Simulation summary

Within PBEsol on r2SCAN+rVV10 geometries, a freestanding Hf0.5Zr0.5O2 membrane with (-111) faces and 6 cation layers, derived from the monoclinic P21/c polymorph (Hf and Zr in alternate planes, with 2 H2O taken up on each face, doped with 2 La for Hf and 1 O vacancy per 44 Å² cell, dopants in the second cation layer at the face with the higher vacuum level before doping) (remark: not checked against measurements) is found to have a solution energy E_sol of La from hexagonal La2O3, with release of monoclinic HfO2 of 0.666 eV per La.
a freestanding HfO2 membrane with (001) faces and 6 cation layers, derived from the monoclinic P21/c polymorph (2×1 cell, bare, 1 La on Hf sites and 1 F on O sites per 53 Å² cell, dopants in the outermost cation layer) was studied in LDA on r2SCAN+rVV10 geometries (remark: not checked against measurements), where its La doping energy relative to hexagonal La2O3 and HF as reactants and monoclinic HfO2 and H2O as products equals -3.003 eV per La and its Δ(E_vac,near − E_vac,far) on doping (faces near to and far from the dopants) equals -1.00 eV.
a free-standing (101) slab of tetragonal (P42/nmc) ZrO2 with 6 cation layers (indexed on a 3.6 × 3.6 × 5.2 Å cell, 1×2 cell, bare, 2 La for Zr and 1 O vacancy per 91 Å² cell, dopants in the outermost cation layer) was studied in PBEsol on r2SCAN+rVV10 geometries (remark: not checked against measurements), where its solution energy E_sol of La from hexagonal La2O3, with release of monoclinic ZrO2 equals -1.341 eV per La and its Δ(E_vac,near − E_vac,far) on doping (faces near to and far from the dopants) equals -0.64 eV.